First-principles data

Q: What does DFT-r2SCAN give for the V_Si–Ar complex in dinickel silicide (Pnma) (Ar adjacent to 10 Ni and 2 Si) (remark: rough, from a coarse k-mesh)?
A: The relaxation volume is 11.5 Å³.

Q: What does r2SCAN+rVV10 give for the etch step *InCl + Cl2(g) → *InCl-Cl + Cl (on 1 As), where Cl is shared with In (Cl2 splitting its Cl-Cl bond; once the site has reacted with 1 Cl2) on bare InAs(110) (1.57 nm² cell)?
A: The zero-point energy contribution to the adsorption energy prior to reaction is 0.01 eV and the zero-point correction to ΔEr, infinitely separated reactants to product is 0.02 eV.

Q: What does harmonic transition-state theory on RPBE//rev-vdW-DF2 give for the reaction Ru(C2H5)Cp(CO)2* → Ru(cyclo[CCHCHCHCH])(C2H5)(CO)2* + H* on Ru(0001) precovered with 7.5 NH per nm² (supercell area of 1.59 nm²) (remark: the layer has a lower arrangement that the search missed; may be too fast, as any rise to the separated fragments isn't counted)?
A: The log10(reaction probability per collision from the gas) at 300 °C, site blocking by the layer ignored is -22.8.

Q: What does r2SCAN with HSE06 band edges give for Ag on Y's site in rhombohedral YOF (R-3m) (remark: less sure for a partly filled d or f shell; the host's gap may be too narrow)?
A: The (0/−) level relative to the valence band maximum is 1.72 eV, the (0/−) level's depth below the conduction band minimum is 4.92 eV, the (−/2−) level relative to the valence band maximum is 2.73 eV and the (−/2−) level's depth below the conduction band minimum is 3.91 eV.

Q: What does transition-state theory on RPBE//r2SCAN+rVV10 give for the reaction SiCl4 → SiCl3* + Cl* (dissociative adsorption) on clean platinum (111) surface (1.07 nm² supercell) (remark: r2SCAN+rVV10 missed its lab check on barriers; its electronic state is in doubt)?
A: The log10 of the reaction rate per free site in s⁻¹ from the gas at 1 Torr and 300 °C is -9.7 and the log10 of the reaction rate per free site in s⁻¹ from the gas at 1 Torr and 400 °C is -8.0.

Q: What does DFT-HSE06 give for the Y_{Zr}–Cl_{O} complex in monoclinic zirconium(IV) oxide (charge +1, spin 1/2, on the O site with 3 Zr at a mean 2.09 Å, about C1 symmetry, nucleus: Cl with 2 O at 2.37 to 2.70 Å, 3 Zr at 2.47 to 3.03 Å and 1 Y at 2.74 Å, part of the defect, 2.37 Å from the atom with the most spin) (remark: this charge is never the stable one)?
A: The ∫(ρ↑ − ρ↓) dV over the atom's Voronoi cell is 0.137 electrons, the s-orbital spin population in the atom's PAW sphere is 0.009 electrons, the l = 1 component of the spin population in the atom's PAW sphere is 0.107 electrons and the atomic d spin population ρd (PAW sphere) is 0.005 electrons.

Q: What does DFT-r2SCAN give for an extra Ir atom in borophosphosilicate glass with 3 B and 2 P per 14 Si (in the -1 charge state, mean over the most stable site of each cell) (remark: this method missed its lab check; the glass is a bond-switching model)?
A: The nearest-neighbor distance of Ir is 2.00 Å.

Q: What does r2SCAN+rVV10 give for the reaction Ge-Ge + NH3 → Ge-NH2 + H-Ge of one molecule with one Ge-Ge bond in GeSe (amorphous) (chosen typical bond 2.6 Å, attacked Ge 3×Se + 1×Ge, leaving Ge 2×Se + 1×Ge at 94°, 103° to the bond) (remark: barely checked against measurements; a learned potential made the glass; other bonds change too; probably about 0.2 eV too low, to judge by coupled cluster on molecules; includes the molecule's move from another atom, where it may react more easily; the attacked bond doesn't fully break)?
A: The activation energy relative to the molecule's lowest-energy state next to the bond is 1.92 eV.

Task: estimate the PBEsol on r2SCAN geometries result for the point defect In_{N} in dititanium nitride (P42/mnm) (chemical potentials bounded by the elemental phases or spontaneous vacancy formation, competing compounds not considered) (remark: not checked against measurements).
Answer: solution energy of In under Ti-rich conditions, relative to bulk In 5.93 eV and solution energy of In under N-rich conditions, relative to bulk In 10.35 eV

Q: What does HSE06 on r2SCAN geometries give for an excess Sn atom in non-crystalline Si4O5N2 (in charge state +1, EF = (E_VBM + E_CBM)/2, averaged over the most favourable site per cell) (remark: not checked against measurements; a learned potential made the glass; charge or spin leaves the guest in some cells)?
A: The dissolution energy with respect to a free Sn atom is -1.42 eV.

Q: What does DD-r2SCAN give for the point defect Sb_{Cd} in zincblende cadmium(II) telluride (net magnetization 0 μB (q = +1), 1 μB (q = 0)) (remark: such values missed their lab check)?
A: The relaxation energy in charge state +1, from the equilibrium geometry of charge state 0 is 0.78 eV.

Task: estimate the DFT-r2SCAN result for (Be, Ge) co-doped layered hexagonal GaN with 12.5% Be and 12.5% Ge on the cation sites, layers held flat (cell and ions relaxed to zero stress, single Ga36Be6Ge6N48 SQS cell) (remark: not checked against measurements).
Answer: energy referenced to the wurtzite polymorph 460.7 meV per formula unit

Q: What does transition-state theory on RPBE//r2SCAN+rVV10 give for the reaction GeH3Cl(g) → GeH3* + Cl* (dissociative adsorption) at the two atoms of one dimer (bare Ge and bare Ge) on 2×1-reconstructed Ge(001), otherwise H-terminated (2.56 nm² supercell) (remark: r2SCAN+rVV10 missed its lab check on barriers)?
A: The log10 of the reaction rate per free site in s⁻¹ from the gas at 1 Torr and 300 °C is -2.4, the log10 of the reaction rate per free site in s⁻¹ from the gas at 1 Torr and 400 °C is -1.8 and the log10 of the reaction rate per free site in s⁻¹ from the gas at 1 Torr and 500 °C is -1.3.

Task: estimate the DFT-r2SCAN result for an O atom (bonded to 2 Ga and 2 Zn; 3.34 Å from the defect) at an O vacancy with one H 2.9 Å away (charge -1; as H on metal; the missing O was bonded to 1 Ga and 2 Zn; the metals nearest to the vacant site are Ga at 1.5 Å, Zn at 1.7 Å, Zn at 1.8 Å, Zn at 2.7 Å and Ga at 3.3 Å) in amorphous In-Ga-Zn-O (In:Ga:Zn = 1:3:6) (remark: such values missed their lab check; a learned potential made the glass; metals trap two of the electrons, and in HSE06 such forms are almost never as stable as charge +1).
Answer: electric quadrupole coupling constant C_Q of the O-17 nucleus -3.14 MHz and asymmetry parameter of the nuclear quadrupole interaction 0.71

Task: estimate the DFT-HSE06 result for Al on Hf's site next to W on Hf's site in monoclinic HfO2 (P21/c) (charge -1, spin 1, about C1 symmetry, nucleus: Hf with 7 O at 2.04 to 2.25 Å, 3.45 Å from the atom with the most spin) (remark: hardly checked against measurements for such a metal; the isotropic part lacks core polarization).
Answer: ¹⁷⁷Hf isotropic hyperfine parameter a_iso 7.57 MHz and axial part (A∥ − A_iso)/2 of the ¹⁷⁷Hf hyperfine tensor 0.26 MHz

Q: What does RPBE on r2SCAN geometries give for Zr on Pt's site in PtAl2 (Fm-3m) (remark: not checked against measurements)?
A: The heat of solution of zirconium (references: bulk Zr and bulk Pt) is 4.21 eV.